Calculated properties

Formula  Symmetry  Functional  Remark  Result  lab value
hexagonal Sm3Co2In4  #174  DFT-r2SCAN  -  volume 22.7 Å³ per atom  -
trigonal Li2PdCl6  #162  vdW-DF-cx  -  volume 21.8 Å³ per atom  -
tetragonal Mg4ZnO5  #87  DFT-r2SCAN  -  density 4.30 g/cm³; energy above competing phases 17 meV/atom; cohesive energy 4.94 eV/atom  -
PdP3  Im-3  DFT-r2SCAN  -  density 4.84 g/cm³; energy above competing phases 81 meV/atom; cohesive energy 3.86 eV/atom; states at Fermi level 0.48 per eV per atom  density 5.787 g/cm³ (x-ray)
CsSbF6  R-3  r²SCAN+rVV10  -  density 4.47 g/cm³; energy above competing phases -98 meV/atom; cohesive energy 3.95 eV/atom  -
HfO2: monoclinic HfO2 with 1 Cu, 1 F and 1 H added, and 1 O removed, in charge state +1, structure 2f0e45  -  Ours   (PBEsol)  -  energy from the start -1.81 eV  -
Si: the Si(001) surface with 1 Cl, 1 Ge and 3 Si added, structure c5bc70  -  DFT-r2SCAN  -  energy from the start -1.66 eV  -
orthorhombic TlZnAsS3(0 0 1) slab  #64  DD-RSH-CAM, with the vacuum from r²SCAN+rVV10  -  ionisation energy by DD-RSH-CAM 5.25 eV; electron affinity by DD-RSH-CAM 2.48 eV  -
cubic Rb2ZrBr6  #225  DFT-HSE06  -  theoretical band gap 3.77 eV  -
SnS (dopant: Na, doping density: 10^19.6/cm³, growth: 500 °C at anion share 0.8)  -  HSE (33% exact exchange) defect energies in mass action  -  log10 of the holes per cm³ 19.60; log10 of the compensating charge per cm³ 15.73; supersaturation -0.0759 eV  -
cubic AcSBr  #216  DFT-HSE06  -  theoretical least direct gap 4.23 eV  -
cubic bismuth oxide fluoride  #215  DFT-PBEsol  -  formation energy -1.81 eV per atom  -
rhombohedral Mg2ScSbO6  #146  DFT (LDA)  -  density 4.85 g/cm³  -
cubic Cs2LiScBr6  #225  r²SCAN+rVV10  -  theoretical band gap 3.41 eV  -
NdIr2Si2  I4/mmm  DFT-r2SCAN  -  volume 17.1 Å³ per atom  -
RhIrAs  F-43m  r²SCANh  -  theoretical band gap 0.00 eV  -
hexagonal CsSb4O6I  #191  optB86b-vdW  -  theoretical band gap 2.43 eV  -
10-µm-thick 3C-BP drift layer with a doping concentration of 1 × 10¹⁶ cm⁻³  -  VASP (mBJ)  an upper limit  log10 of the tunnelling current at breakdown -20 A/cm²  -
cubic ZrCd3  #221  DFT-PBE  -  density 8.23 g/cm³; energy above competing phases -45 meV/atom; cohesive energy 2.22 eV/atom; states at Fermi level 0.83 per eV per atom  -
tetragonal MgFe2Ge2  #139  DFT-r2SCAN  -  formation energy 0.00 eV per atom  -
KAs4O6Cl  Fmm2  DFT-HSE06  -  theoretical band gap 2.25 eV  -
RhTaO4  I41md  DFT-r2SCAN  -  density 8.58 g/cm³; cohesive energy 6.31 eV/atom  -
N2 on Na in LiF(001) at +2% strain  -  CCSD(T) embedded in MP2 and periodic PBE-D3  -  binding energy 0.102 eV  -
orthorhombic CrFeP2  #31  DFT-r2SCAN  -  density 5.71 g/cm³; energy above competing phases 55 meV/atom; cohesive energy 4.19 eV/atom; states at Fermi level 0.33 per eV per atom  -